DFT results

| Crystal | Symmetry | Case | Theory | Remark | Result |
|---|---|---|---|---|---|
| cubic yttrium oxide | - | H_i–Al_Y pair, charge +1, C1 symmetry, local vibrational mode: the 5th highest of 6, mainly a stretch of O-Al | r2SCAN | its lab check passed, but had no case like this; the structure may be metastable in r2SCAN; may lie within the host's longitudinal optical band | harmonic wavenumber 641 cm-1 |
| hydroxylated monoclinic HfO2(-111), with 2.3 terminal OH and 2.3 bridging OH per nm² | - | band of the Zn-C stretch of CH2 bonded to C and Zn (one mode per cell) at the reacting site after the step O-H* + ZnEt2 → O-ZnEt* + C2H6, 1.3 nm² cell | PBEsol | such values missed their lab check in r2SCAN+rVV10; the product may have lower forms | harmonic wavenumber 542 cm-1 |
| β-Si3N4(0001) with 6.0 NH2 and 6.0 NH per nm² | - | band of the antisymmetric N-H stretch of hydrogen-bonded NH2 bonded to Si (one mode per cell) at the reacting site before the step N-MoF5* + NH3 → N-MoF4(NH2)* + HF (earlier: MoF6 binds at N-H and loses F as HF; one surface proton had also moved), 1.5 nm² cell | PBEsol | such values missed their lab check in r2SCAN+rVV10 | harmonic wavenumber 3474 cm-1 |
| Ge(100)-(2×1) with the dangling bond of each dimer atom saturated by H | - | band of the Ge-H stretch of GeH bonded to three Ge (one mode per cell) at the reacting site after the step Ge-H* + HfCl4 → Ge-HfCl3* + HCl, 1.3 nm² cell | PBEsol | the product may have lower forms | harmonic wavenumber 1976 cm-1 |
| AlN(10-10), with one NH2 on each top Al and one H on each top N | - | band of the bend of NH bonded to Al and Mo (mixed with the antisymmetric Mo-O stretch of O bonded to Mo; one mode per cell) at the reacting site after the step N-H* + MoO2Cl2 → N-MoO2Cl* + HCl, 0.9 nm² cell | rev-vdW-DF2 | the product may have lower forms | harmonic wavenumber 994 cm-1 |
| diamond cubic Si | Fd-3m | interstitial C next to interstitial F, charge 0, Cs symmetry, local vibrational mode: the 2nd highest of 3 | r2SCAN | - | harmonic wavenumber 845 cm-1; harmonic wavenumber (64-site cell, one k-point) 849 cm-1; harmonic wavenumber (¹³C in place of ¹²C at the defect's C) 819 cm-1 |
| 4H-silicon carbide | - | C_i–C_Si pair, 4H polytype, charge -1, Cs symmetry, local vibrational mode: the highest of 2, shared by the defect's C and C | PBEsol at r2SCAN's lattice | - | harmonic wavenumber 1324 cm-1 |
| amorphous Al2O3 with 7.2 OH/nm² | - | band of the Al-O stretch of OH bonded to Al (mixed with the bend of OH bonded to Al; the 3rd highest in wavenumber of 3 such; one mode per cell), 1.1 nm² cell | r2SCAN+rVV10 | such values missed their lab check in r2SCAN+rVV10; one small patch, and a learned potential made the glass; less sure, as it couples to atoms that were held | harmonic wavenumber 678 cm-1 |
| amorphous SiO2 with 4.1 OH/nm² | - | band of the O-H stretch of hydrogen-bonded OH bonded to Si (mixed with the C-H stretch of CH3 bonded to N; the 3rd highest in wavenumber of 3 such; one mode per cell) at the reacting site before the step O-H* + O-SiMe2(NMe2)* → (O)2SiMe2* + HNMe2 (earlier: SiMe2(NMe2)2 binds at O-H and loses NMe2 as HNMe2), 1.5 nm² cell | r2SCAN+rVV10 | such values missed their lab check in r2SCAN+rVV10; one small patch, and a learned potential made the glass | harmonic wavenumber 3010 cm-1; harmonic wavenumber with D in place of H 2202 cm-1 |
| gallium nitride | - | H_i–P_N pair, charge +1, Cs symmetry, local vibrational mode: the 3rd highest of 6 found about its light atoms | HSE06 at r2SCAN's lattice | the structure may be metastable in r2SCAN; may lie within the host's longitudinal optical band | harmonic wavenumber 763 cm-1 |
| gaseous TiHF⁻ | - | doublet, anion of: fluorohydridotitanium | ωB97X-D3(BJ) | a ground state's spin is unsure | harmonic wavenumber (mode 1 of 3 in ascending order) 298 cm-1; harmonic wavenumber (mode 2 of 3 in ascending order) 587 cm-1; harmonic wavenumber (mode 3 of 3 in ascending order) 1376 cm-1 |